Formula; System; Theory; Remark; Quintet–triplet electronic energy gap (E_Q − E_T) [eV]
gaseous RuF2(NH2)⁺; triplet, cation of: amidodifluororuthenium; B2GP-PLYP-D3(BJ)//ωB97X-D3(BJ); spin-contaminated; 0.13
gaseous Mo(CO)(PMe3); name: carbonyl(trimethylphosphine)molybdenum; B2GP-PLYP-D3(BJ)//ωB97X-D3(BJ); spin-contaminated; 0.58
gaseous Ru(O)H⁺; triplet, cation of: hydridooxoruthenium; ωB97M-V//ωB97X-D3(BJ); a ground state's spin is unsure; 0.32
gaseous Ta(SH)2⁻; triplet, anion of: bis(sulfanyl)tantalum; B2GP-PLYP-D3(BJ)//ωB97X-D3(BJ); a ground state's spin is unsure; 0.48
gaseous RuI(CO)⁺; triplet, cation of: carbonyliodoruthenium; PBE0-D3(BJ)//ωB97X-D3(BJ); -; 0.44
gaseous Ru(acac)⁺; triplet, cation of: (acetylacetonato)ruthenium; ωB97M-V//ωB97X-D3(BJ); -; 0.45
gaseous Co(O2CH)2⁺; triplet, cation of: bis(formato)cobalt; B2GP-PLYP-D3(BJ)//ωB97X-D3(BJ); spin-contaminated; 0.66
gaseous RuF(CO)⁺; triplet, cation of: carbonylfluororuthenium; ωB97M-V//ωB97X-D3(BJ); a ground state's spin is unsure; 0.09
gaseous RuF2(NH2)⁻; triplet, anion of: amidodifluororuthenium; ωB97M-V//ωB97X-D3(BJ); -; 0.23
gaseous MoO(OEt)⁻; triplet, anion of: ethoxooxomolybdenum; PBE0-D3(BJ)//ωB97X-D3(BJ); -; 0.23
gaseous MoMe(CO)2⁺; triplet, cation of: dicarbonyl(methyl)molybdenum; r2SCAN-D4//ωB97X-D3(BJ); -; 0.54
gaseous Mo(O)Me⁻; triplet, anion of: methyloxomolybdenum; PBE0-D3(BJ)//ωB97X-D3(BJ); a ground state's spin is unsure; -0.11